Simulation summary

the reaction IrCl(CO)3* → Ir(CO)3* + Cl* on Ir(111) precovered with 15.5 Zn per nm² (1.03 nm² cell) was studied in RPBE//rev-vdW-DF2 (remark: DFT didn't follow the whole path; it binds differently on the clean surface), where its TS energy shift, covered minus clean surface, gas-referenced equals 1.54 eV.

Within r²SCAN+rVV10//rev-vdW-DF2, an adlayer of CN on Al-terminated D023-ZrAl3(110) (1.47 nm² cell) (remark: not checked against measurements; the surface itself rearranges; may be far too high, as forms that rebuild the surface were set aside) is found to have an integral formation energy per adsorbate at 9.5 nm⁻² coverage, vs. CH4(g), NH3(g) and H2(g) of 2.49 eV.